DFT results

Formula & Space group & System & Functional & Remark & Result \\
\hline
TaN & P-62m & Mn solute, rich limits set by the pure elements or spontaneous vacancies, ignoring other compounds & optB86b-vdW on r2SCAN geometries & not checked against measurements; may not be converged with the cell's size; this route is in doubt & Q_int (equilibrium, Ta-rich, from the most stable site) 5.90 eV; Q_int (equilibrium, N-rich, from the most stable site) 8.58 eV \\
IrSi & Pnma & dissolved Ni, rich limits set by the pure elements or spontaneous vacancies, ignoring other compounds & optB86b-vdW on r2SCAN geometries & not checked against measurements & Q_int (equilibrium, Ir-rich, from the most stable site) 2.57 eV; Q_int (equilibrium, Si-rich, from the most stable site) 3.86 eV \\
ZrC & Fm-3m & In solute, rich limits set by the pure elements or spontaneous vacancies, ignoring other compounds & PBEsol on r2SCAN geometries & not checked against measurements & Q_int (equilibrium, Zr-rich, from the most stable site) 7.29 eV; Q_int (equilibrium, C-rich, from the most stable site) 7.49 eV \\
TaC & Fm-3m & dissolved Nb, rich limits set by the pure elements or spontaneous vacancies, ignoring other compounds & DFT-r2SCAN & not checked against measurements & Q_int (equilibrium, Ta-rich, from the most stable site) 12.99 eV; Q_int (equilibrium, C-rich, from the most stable site) 13.62 eV \\
NiSi & Pnma & Sb solute, rich limits set by the pure elements or spontaneous vacancies, ignoring other compounds & RPBE on r2SCAN geometries & not checked against measurements & Q_int (equilibrium, Ni-rich, from the most stable site) 5.47 eV; Q_int (equilibrium, Si-rich, from the most stable site) 4.55 eV \\
RuSi & Pm-3m & dissolved Ag, rich limits set by the pure elements or spontaneous vacancies, ignoring other compounds & optB86b-vdW on r2SCAN geometries & not checked against measurements; this route is in doubt & Q_int (equilibrium, Ru-rich, from the most stable site) 7.57 eV; Q_int (equilibrium, Si-rich, from the most stable site) 6.97 eV \\
NbSi2 & P6222 & dissolved Cd, rich limits set by the pure elements or spontaneous vacancies, ignoring other compounds & RPBE on r2SCAN geometries & not checked against measurements & Q_int (equilibrium, Nb-rich, from the most stable site) 5.01 eV; Q_int (equilibrium, Si-rich, from the most stable site) 4.22 eV \\
ZrN & Fm-3m & Cd solute, rich limits set by the pure elements or spontaneous vacancies, ignoring other compounds & PBEsol on r2SCAN geometries & not checked against measurements & Q_int (equilibrium, Zr-rich, from the most stable site) 9.11 eV; Q_int (equilibrium, N-rich, from the most stable site) 12.09 eV \\